compound & space group & system & method & remark & result \\
\hline
NiAs-type titanium arsenide & - & -0.8% (0001) biaxial strain & DFT (r2SCAN) & without LO-TO splitting & top optical phonon 274 cm-1 \\
Sn4C3Ge & Amm2 & - & PET-MAD-S 1.6 (machine-learned potential) & - & elastic Debye temperature 330.7 K \\